Formula & Space group & Case & observed & Method & Remark & Result \\
\hline
Sr-Mg-Sn compound Sr$_{2}$Mg$_{6}$Sn$_{3}$ & P$\bar{6}$2m, #189 & (10$\bar{1}$0)-oriented surface, 22.4 Å thick & - & HSE & - & calculated VBM–CBM gap 0.00 eV \\
MnGa2O4 & C2/m & - & MnGa2O4 (cubic, Fd-3m): ordered moment 3.6 μB (for Mn, 4.2 K) & r2SCAN+rVV10 & not the ground state & maximum site-projected spin moment 4.388 μB \\
In$_{2}$SnGeO$_{7}$ & Cm, #8 & - & - & PBEsol+D3(BJ) & doubtful: it includes the strain energy of another functional's geometry & energy relative to the composition-weighted average of In$_{2}$Ge$_{2}$O$_{7}$ and In$_{2}$Sn$_{2}$O$_{7}$ in their C2/m forms -7.007 meV/atom \\
ordered AlP$_{0.5}$As$_{0.5}$ & C2/m, #12 & Ge replacing P, site fraction 1/12 & - & GGA-PBEsol & - & electronic DOS in a window of about ±0.4 eV centered on the Fermi energy 0.248 states/eV per atom \\